1. 211 MAX phase AlNb₂C, Pb substitutional on Nb (Pb(Nb)), sublattice concentration 1/16: r²SCAN density of states within about 0.4 eV of the Fermi energy 0.373 states/eV per atom
2. Mo₃S₂SeTe₃ in Cm, 2D sheet, thickness 1 layer: HSE theoretical band gap 1.8 eV
3. Hg₂MgTe₃(010) slab in Imm2, film 6.9 angstroms in thickness: GGA-PBEsol surface energy per unit area 0.2 J/m²
4. IrNb₃Ru₆Cu₆ in P3m1: PET-OMat-S (machine-learned potential) v_t (polycrystal) 2.651 km/s, elastic-constant Debye temperature T_D 365.8 K
5. Ti5NbC2N4 in P3m1: r²SCAN unit-cell parameter a 3.030 Å, c-axis lattice parameter 14.95 Å
6. Mo₂WZrS₈ in P-6m2, As substitutional on S (As(S)) (site 1 of 4), sublattice concentration 1/24: r²SCAN+D3(BJ) (remark: doubtful: the cells may differ in a second way, such as a distortion that only some of them made, so their differences needn't come from the stated change) density of states within about 0.4 eV of the Fermi energy 0.184 states/eV per atom
7. Hg₃Se₂Te in Cc, Sb substitutional on Te (Sb(Te)), sublattice concentration 1/6: r²SCAN unit-cell parameter a 7.689 Å, lattice constant b 13.41 Å, c-axis lattice parameter 7.729 Å, average bond length at the dopant site (4 nearest neighbors) 2.717 Å, volumetric strain based on volume per atom -0.286 %
8. SnGe₄S₄Se in Cm: HISS theoretical maximum gap around the Fermi energy 0.475 eV, theoretical gap between the highest occupied and lowest unoccupied levels 0.475 eV
9. CuPt₆Hf in P4/mmm, neutral Cu-on-Pt antisite (Cu(Pt)) (next to 4 Hf and 8 Pt), vs. pure elements, 32 atoms/cell: PET-MAD-S 1.6 (machine-learned potential) ΔE_f 0.5 eV
10. NbSn₃TiS₁₀ in P3m1, neutral S vacancy (V(S)) (site 8 of 10), vs. pure elements, 45 atoms/cell: MACE-MPA-0 (machine-learned potential) (remark: doubtful: it includes the strain energy of another functional's geometry) ΔE_f 1.3 eV
11. Ti₂ScCa₂BaO₉ in P-3m1: HSE formation energy from the elements -3.0 eV atom⁻¹
12. Zr4GaPN2 in P-6m2, (11-20) surface, 6.6 Å film: GGA-PBEsol work function φ 3.1 eV
13. HfSrO₃ in Cmcm, In substitutional on Sr (In(Sr)) (4-fold site), sublattice concentration 1/8: HSE theoretical maximum gap around the Fermi energy 2.321 eV, theoretical gap between the highest occupied and lowest unoccupied levels 1.260 eV, net magnetic moment of the simulation cell (spin only) 1 μB, maximum local spin moment 0.273 μB; vs expt.: undoped HfSrO3 (cubic perovskite, Pm-3m): band gap = 6.1 eV
14. double perovskite TaAlSr₂O₆, Ga substitutional on Ta (Ga(Ta)), sublattice concentration 1/4: GGA-PBEsol (remark: doubtful) energy of substitution 8.0 eV
15. CuNiYMg(110) slab in F-43m, film 9.2 angstroms in thickness: r²SCAN surface energy per unit area 1.1 J/m²
16. AlLaCa₂N in P4/mmm, neutral La-on-Al antisite (La(Al)), 30 atoms/cell: HSE density of states within about 0.4 eV of the Fermi energy 0.452 states/eV per atom
17. Mn₂SCl₂ in C2/m, neutral S-on-Mn antisite (S(Mn)), 30 atoms/cell: r²SCAN+rVV10 average outward displacement of the defect's nearest neighbors 0.175 Å, maximum displacement of a host atom from its unrelaxed position 0.780 Å
18. Ti₇As₂S₂ in Imm2, Se substitutional on S (Se(S)), sublattice concentration 1/6: GGA-PBEsol energy of substitution 1.0 eV
19. Lu₃YS₃O₄ in Amm2: SCAN (remark: doubtful: it includes the strain energy of another functional's geometry) formation energy from the elements -3.1 eV atom⁻¹
20. Sb₆S₂Se₄Te₃ in P1, neutral Sb-on-Se antisite (Sb(Se)) (site 1 of 4), vs. pure elements, 30 atoms/cell: r²SCAN+rVV10 (remark: doubtful: it includes the strain energy of another functional's geometry) ΔE_f 0.8 eV
21. VCo2NiSi5 in P3m1, (11-20) surface, 3.8 Å film: GGA-PBEsol surface energy per unit area 2.1 J/m²
22. KLiNb2O6 in R3: GGA-PBEsol formation energy from the elements -2.6 eV atom⁻¹
23. VTaGe(010) slab in Pnma, film 3.4 angstroms in thickness: HISS (remark: doubtful: it includes the strain energy of another functional's geometry) surface energy per unit area 2.8 J/m²
24. Ni₆Pt₂Fe(001) slab in C2/m, film 14.4 angstroms in thickness: r²SCAN work function φ 4.9 eV